Computed values

Within r2SCAN meta-GGA, Bi2ClISe2 in Pmn21 is found to have a mean separation ⟨d⟩ between chlorine and its 2 closest neighbors of 2.931 Å.

Within r2SCAN meta-GGA, Br2ClI3Pt2 in P1 is found to have a mean separation ⟨d⟩ between chlorine and its 2 closest neighbors of 2.692 Å.